{"formula": "C16H11N2OP", "sg": "P-1, No. 2", "xc": "r2SCAN+rVV10", "electron density-of-states effective mass [m_0]": 6.0, "effective density of states at the conduction band edge at room temperature [cm^-3]": 3.7e+20, "energy separation between the two lowest conduction bands [eV]": 0.10, "hole mass [m_0]": 6.5, "valence band DOS mass [m_0]": 9.2, "NV (300 K) [cm^-3]": 7e+20}
{"formula": "Li2PbRh2O6", "sg": "C2/m, No. 12", "xc": "DFT-r2SCAN", "electron density-of-states effective mass [m_0]": 0.85, "effective density of states at the conduction band edge at room temperature [cm^-3]": 2e+19, "energy separation between the two lowest conduction bands [eV]": 0.97, "hole mass [m_0]": 2.7, "valence band DOS mass [m_0]": 3.5, "NV (300 K) [cm^-3]": 1.6e+20}
{"formula": "Li2YbVF8", "sg": "I-4, No. 82", "xc": "r2SCAN+U", "electron density-of-states effective mass [m_0]": 32, "effective density of states at the conduction band edge at room temperature [cm^-3]": 4.5e+21, "energy difference from the first conduction band to the next with the same spin [eV]": 2.43, "ΔE from CBM to opposite-spin CBM [eV]": 3.48, "hole mass [m_0]": 21, "valence band DOS mass [m_0]": 9.9}
{"formula": "Bi6SeO12", "sg": "R-3", "xc": "DFT-r2SCAN", "electron density-of-states effective mass [m_0]": 2.4, "effective density of states at the conduction band edge at room temperature [cm^-3]": 9.5e+19, "energy separation between the two lowest conduction bands [eV]": 1.24, "hole mass [m_0]": 1.5, "valence band DOS mass [m_0]": 4.3, "NV (300 K) [cm^-3]": 2.2e+20}
{"formula": "CaNb2O4", "sg": "Pbcm, No. 57", "xc": "DFT-r2SCAN", "electron density-of-states effective mass [m_0]": 2.1, "effective density of states at the conduction band edge at room temperature [cm^-3]": 7.9e+19, "energy separation between the two lowest conduction bands [eV]": 0.05, "hole mass [m_0]": 0.71, "valence band DOS mass [m_0]": 0.70, "NV (300 K) [cm^-3]": 1.5e+19}
{"formula": "C2H3MnN9O", "sg": "P2_1/c, No. 14", "xc": "r2SCAN+rVV10", "electron density-of-states effective mass [m_0]": 6.6, "effective density of states at the conduction band edge at room temperature [cm^-3]": 4.3e+20, "energy difference from the first conduction band to the next with the same spin [eV]": 0.01, "valence band DOS mass [m_0]": 21, "NV (300 K) [cm^-3]": 2.4e+21, "spacing between the uppermost valence band and the next one of like spin [eV]": 0.06}
{"formula": "Cs3SnTe3", "sg": "C2/c", "xc": "r2SCAN+rVV10", "electron density-of-states effective mass [m_0]": 1.3, "effective density of states at the conduction band edge at room temperature [cm^-3]": 3.9e+19, "energy separation between the two lowest conduction bands [eV]": 0.00, "hole mass [m_0]": 1.7, "valence band DOS mass [m_0]": 2.4, "NV (300 K) [cm^-3]": 9.1e+19}
{"formula": "NaCrSe2", "sg": "R-3m, No. 166", "xc": "DFT-r2SCAN", "electron density-of-states effective mass [m_0]": 1.2, "effective density of states at the conduction band edge at room temperature [cm^-3]": 3.1e+19, "energy difference from the first conduction band to the next with the same spin [eV]": 0.83, "ΔE from CBM to opposite-spin CBM [eV]": 0.77, "hole mass [m_0]": 2.1, "valence band DOS mass [m_0]": 2.5}